DFT results

At the GGA-PBEsol level, HgMg3TeSe3 (Ima2) shows an E_form of -0.86 eV per atom.
According to HSE, BS (P63/mmc) (remark: doubtful: it includes the strain energy of another functional's geometry) has an E_form of 1.03 eV per atom.